FeSi₄P₄ [P1] was studied in r²SCAN, where its net moment equals 0.00 μB/atom.